[r2SCAN-D4//ωB97X-D3(BJ)] the gas-phase dissociative electron attachment e⁻ + Hmmp → mmp + H⁻, parent molecule: 1-methoxy-2-methyl-2-propanol, mmp: 1-methoxy-2-methyl-2-propoxyl radical (remark: not checked against measurements): thermodynamic energy threshold E_thr at 0 K = 3.53 eV
[r2SCAN-D4//ωB97X-D3(BJ)] the gas-phase dissociative ionization e⁻ + ZrEt → Zr⁺ + C2H5 + 2 e⁻ (remark: not checked against measurements; a ground state's spin is unsure; an atom's spin-orbit lowering may be too small): thermodynamic energy threshold E_thr at 0 K = 8.74 eV
[ωB97M-V//ωB97X-D3(BJ)] gas-phase dissociative electron attachment e⁻ + InCl(NMe3) → In(NMe3)⁻ + Cl (remark: not checked against measurements): thermodynamic energy threshold E_thr at 0 K = 4.66 eV
[ωB97M-V//ωB97X-D3(BJ)] gas-phase ion-pair formation e⁻ + ZnEt → Zn⁺ + C2H5⁻ + e⁻ (remark: not checked against measurements): thermodynamic energy threshold E_thr at 0 K = 10.09 eV
[PBE0-D3(BJ)//ωB97X-D3(BJ)] the gas-phase dissociative electron attachment e⁻ + YMeCl2 → YCl2⁻ + CH3 (remark: not checked against measurements): thermodynamic energy threshold E_thr at 0 K = 1.46 eV
[CCSD(T)//ωB97X-D3(BJ)] gas-phase dissociative ionization e⁻ + ZnMe(vinyl) → Zn(vinyl) + CH3⁺ + 2 e⁻ (remark: not checked against measurements): thermodynamic energy threshold E_thr at 0 K = 13.07 eV
[CCSD(T)//ωB97X-D3(BJ)] gas-phase dissociative electron attachment e⁻ + AlMe2(iPr) → AlMe(iPr)⁻ + CH3 (remark: not checked against measurements): thermodynamic energy threshold E_thr at 0 K = 2.45 eV
[PBE0-D3(BJ)//ωB97X-D3(BJ)] gas-phase dissociative ionization e⁻ + SiMe2F → SiMe2⁺ + F + 2 e⁻ (remark: not checked against measurements): thermodynamic energy threshold E_thr at 0 K = 13.11 eV
[B2GP-PLYP-D3(BJ)//ωB97X-D3(BJ)] gas-phase dissociative ionization e⁻ + RuEt(CO)2 → Ru(CO)2 + C2H5⁺ + 2 e⁻ (remark: not checked against measurements): thermodynamic energy threshold E_thr at 0 K = 10.47 eV
[PBE0-D3(BJ)//ωB97X-D3(BJ)] gas-phase ion-pair formation e⁻ + EtOH → CH2CH2OH⁺ (rearranged) + H⁻ + e⁻, parent molecule: ethanol (remark: not checked against measurements): thermodynamic energy threshold E_thr at 0 K = 9.99 eV
[PBE0-D3(BJ)//ωB97X-D3(BJ)] gas-phase dissociative ionization e⁻ + ZnMe(SiMe3) → ZnMe + SiMe3⁺ + 2 e⁻ (remark: not checked against measurements): thermodynamic energy threshold E_thr at 0 K = 9.02 eV
[PBE0-D3(BJ)//ωB97X-D3(BJ)] process AuCl(N₂)(g) + e⁻ → Au(N₂)⁺(g, rearranged) + Cl(g) + 2e⁻ (remark: not checked against measurements): thermodynamic energy threshold E_thr at 0 K = 12.28 eV
[CCSD(T)//ωB97X-D3(BJ)] polar dissociation of an isolated SiCl₂I molecule to SiClI⁺ and Cl⁻ by electron impact (remark: not checked against measurements): thermodynamic energy threshold E_thr at 0 K = 8.40 eV
[PBE0-D3(BJ)//ωB97X-D3(BJ)] polar dissociation of an isolated ZrH₃ molecule to ZrH₂⁺ and H⁻ by electron impact (remark: not checked against measurements): thermodynamic energy threshold E_thr at 0 K = 9.39 eV
[CCSD(T)//ωB97X-D3(BJ)] gas-phase electron-impact dissociative ionization SnHI + e⁻ → H⁺ + SnI + 2e⁻ (remark: not checked against measurements): thermodynamic energy threshold E_thr at 0 K = 16.07 eV
[PBE0-D3(BJ)//ωB97X-D3(BJ)] gas-phase dissociative ionization e⁻ + 4-MeOC6H4NH2 → C6H6NO⁺ (SMILES Nc1ccc([O])cc1) + CH3 + 2 e⁻, parent molecule: 4-methoxyaniline: thermodynamic energy threshold E_thr at 0 K = 9.50 eV